{"formula": "Ru2Ir3B3", "sg": "Amm2", "xc": "r²SCAN", "formation enthalpy [eV per atom]": -0.18}
{"formula": "Tl2Nb4O11", "sg": "C2/c", "case": "(10-1) surface", "xc": "HSE06, as a correction to r2SCAN+rVV10", "remark": "a learned potential puts a cut that couldn't be used 0.08 J/m² lower", "HSE06 ionization potential [eV]": 6.45, "depth of the HSE06 conduction band minimum below the vacuum level [eV]": 3.99}
{"formula": "Ba7Bi2O12", "sg": "R32", "xc": "HSE06", "computed smallest direct band-gap energy Eg,dir [eV]": 3.12, "computed band gap including spin-orbit coupling [eV]": 3.13}
{"formula": "FePd3Tl", "sg": "Cmmm", "xc": "r²SCAN", "volume per atom [A^3/atom]": 16.1}